DFT results

[r²SCAN+rVV10] perovskite phase of LaLuO₃, epitaxial (110) film, 0% in-plane biaxial strain, P-1 symmetry (remark: not checked against measurements): Lu effective coordination number = 6, maximum displacement of lutetium atoms from their ideal sites = 0.00 Å, maximum displacement of oxygen atoms from their ideal sites = 0.73 Å